r²SCAN predicts that TaGa3Ba3Si2O14 [P321] has a magnetic moment per atom of 0.00 Bohr magnetons per atom.
r²SCAN predicts that Ti4MoCo [Amm2] (remark: the magnetic order is undecided) has a magnetic moment per atom of 0.00 Bohr magnetons per atom.
r²SCAN predicts that In4Cr [Im-3m] has a magnetic moment per atom of 0.00 Bohr magnetons per atom.
r²SCAN gives gamma-TeO2 [P212121] a magnetic moment per atom of 0.00 Bohr magnetons per atom.